Calculated properties

- zinc oxide (ZnO), Ag(Zn)–V(Zn) complex, charge 0, spin 1/2, about Cs symmetry, nucleus: Zn with 4 O at 1.96 to 1.98 Å, 4.39 Å from the atom with the most spin, mean of 2 alike: DFT-HSE06 (remark: the sign means little, as η is near 1) ⁶⁷Zn quadrupolar coupling constant C_Q -2.36 MHz, η_Q 0.90